{"compound": "Y₂Pt₆Al", "system": "(001) slab, ≈12-Å-thick layer with the outermost Pt substituted by Au, indices in the ordered crystal's lattice basis", "method": "r2SCAN meta-GGA", "remark": "doubtful", "DOS near EF (about ±0.2 eV) [states/eV per atom]": 0.468}
{"compound": "W₄Ni₃", "space_group": "Cm, no. 8", "method": "SOGGA", "DOS near EF (about ±0.2 eV) [states/eV per atom]": 0.913}